DFT results

Compound & Case & Functional & Remark & Electric quadrupole coupling constant C_Q of the ²H nucleus [MHz] & Quadrupole asymmetry parameter η \\
\hline
amorphous InGaZnO4 of low density (5.53 g/cm³) & H atom (of a hydroxyl; nearest O at 0.964 and 2.24 Å; its O has Zn at 1.94 Å (which has 4 O), Ga at 2.02 Å (5 O)) at interstitial H (charge -1; as a hydroxyl; nearest metals Zn at 2.4 Å, Zn at 2.4 Å, Ga at 2.5 Å, In at 2.9 Å and Ga at 2.9 Å) & LAK on r2SCAN geometries & such values missed their lab check, which had only other elements; a learned potential made the glass; metals trap two of the electrons, and in HSE06 such forms are almost never as stable as charge +1; includes a lasting rearrangement of the glass & 0.308 & 0.06 \\